GeSeS in I212121 | r2SCAN | bulk modulus B: 22 GPa
MgScO(BO$_{3}$) in Pnma, No. 62 | r2SCAN | shear modulus of elasticity: 72 GPa | E: 185 GPa
K2NaInSb2 in Cmce | HSE06 | calculated lowest direct bandgap: 1.20 eV
Ga$_{4}$Se$_{3}$S in P6$_{3}$mc, No. 186 | perturbation theory (r2SCAN) | electronic dielectric constant supplied to AMSET: 6.6
Al$_{2}$BiAs (aluminum bismuth arsenide) in I$\bar{4}$2d, No. 122 | r2SCAN+rVV10 | maximum directional lattice thermal conductivity at 300 K from the Boltzmann transport equation with r2SCAN: 20.30 W/(m·K)
Mg$_{3}$ZnSe$_{4}$ (magnesium zinc selenide) in P$\bar{4}$3m, No. 215 | r2SCANh | formation energy from the elements: -1.34 eV/atom
SnTa$_{2}$Se$_{4}$ (tin tantalum selenide) in Imm2, No. 44, (0 1 0) face | r2SCAN | surface energy: 0.09 J/m²
Bi$_{2}$SnTe$_{4}$ (bismuth tin telluride) in R$\bar{3}$m, No. 166 | optB86b-vdW | mass per unit volume: 7.35 g/cm3 | decomposition energy (negative if stable): -6 meV atom⁻¹; vs observed: density = 7.49 g/cm³ (trigonal, calculated from lattice parameters)
Sb$_{3}$AsS$_{6}$ in Pmc2$_{1}$, No. 26 | HSE06+D3 | cell volume per atom: 22.3 A^3/atom
Ag$_{2}$InAlTe$_{4}$ (silver indium aluminum telluride) in I$\bar{4}$, No. 82 | strained cells' stresses (r2SCAN+rVV10) | longitudinal elastic constant supplied to AMSET: 67 GPa
γ-S$_{3}$O$_{9}$(0 0 1) slab | r2SCAN+rVV10 | surface energy: 0.13 J/m²
Y$_{3}$SiSe$_{2}$ in Immm, No. 71 | r2SCAN | formation energy from the elements: -1.75 eV/atom
MnNiAl2 in P4/mmm, (103) surface | r2SCAN | surface energy: 1.80 J/m²
AuCu3-type YTl3 in Pm-3m, (100) surface | r2SCAN | surface energy: 0.68 J/m²
Fe-langasite Ba$_{3}$Fe$_{3}$TaSi$_{2}$O$_{14}$ | r2SCAN | cell volume per atom: 14.5 A^3/atom
ZrFe3Si2 in C2/m, no spin | r2SCAN | mass per unit volume: 6.78 g/cm3 | cohesive energy: 5.08 eV/atom | N(E$_{F}$): 1.096 per eV per atom